Computed values

According to r2SCAN, an O atom (bonded to 1 In and 2 Zn; to 1 In, 1 Ga and 2 Zn without the defect; 2.02 Å from the defect) at an O vacancy (charge +2; the missing O was bonded to 3 In and 1 Zn; nearest metals In at 2.1 Å, Zn at 2.1 Å, In at 2.3 Å, In at 2.7 Å and In at 3.3 Å) in amorphous mixed oxide of indium, gallium and zinc in the atomic proportions 2:1:2 (remark: not checked against measurements; a learned potential made the glass; without the cell's charged background, about 0.2 eV higher per unit of positive charge; with the core hole its sign may differ) has a ΔEB(O 1s, initial state) with respect to the pristine-film O average of 0.21 eV and an initial-state chemical shift of the O 1s XPS binding energy from the same atom's defect-free value of 0.09 eV.